DFT results

| Crystal | Space group | Theory | Result |
|---|---|---|---|
| yttrium tungsten nitride Y3WN5 | #12 | r²SCAN | net spin moment 0.00 μB per atom |
| Fe-Pt compound Fe3Pt | #223 | r²SCAN | theoretical density 11.42 g/cm³; E_compound − E_competing phases -2 meV atom⁻¹; crystal binding energy relative to isolated atoms 5.13 eV/atom; density of states at the Fermi energy 0.51 per eV per atom |
| chromium boride Cr5B4 | #83 | r²SCAN | volume 9.4 A^3/atom |
| CuIn3Si2 | P63/mmc | r²SCAN | volume 23.4 A^3/atom |
| rhenium carbide Re3C | #194 | r²SCAN | theoretical density 19.17 g/cm³; crystal binding energy relative to isolated atoms 7.59 eV/atom; density of states at the Fermi energy 0.327 per eV per atom |
| Co2 H1 Mn1 O6 | #31 | r²SCAN | theoretical density 5.59 g/cm³; E_compound − E_competing phases 47 meV atom⁻¹; crystal binding energy relative to isolated atoms 4.60 eV/atom |
| lanthanum thulium manganese carbide LaTmMn2C2 | #115 | r²SCAN | altermagnetic (AM) stabilisation energy ΔE = min(E_non-AM) − min(EAM) -66.7 meV per magnetic atom |
| Zr-Ni-Ag compound ZrNiAg2 | #47 | r²SCAN | net spin moment 0.00 μB per atom |